DFT results

manganese iridium telluride (MnIrTe4) (space group P-3m1, no. 164) | PBEsol | incompressibility: 52 GPa
Ca-Ni-Au compound Ca4NiAu7 (space group P1, no. 1), (100) face, non-spin-polarized | r2SCAN | surface energy: 0.76 J m-2